Simulation summary

A surface Zn atom (bonded to 3 O, and to Cl of the adsorbate; 1.1 Å below the adsorbate-free surface's top heavy atom; one of 3 alike) beside reacted SiMe3Cl (split into C3H9FSi (with F from the slab, with no bond to the surface) and Cl (on Zn)) on fluorinated wurtzite ZnO(0001), with 5.6 bridging F per nm² (adsorbed at a surface density of 0.92 × 10¹⁴ per cm²) was studied in PBEsol ΔSCF on r2SCAN+rVV10 geometries (remark: its lab check passed, but had no case like this; the slab has an unscreened polarization field; the slab's own field lowers the top's lines by roughly 0.2 eV against the substrate's; its calibration, in a metal, may not carry over; other products may be lower), where its Zn 2p3/2 BE (vs. E_vac of the adsorbate-free surface, one-point calibration to experiment) equals 1027.16 eV.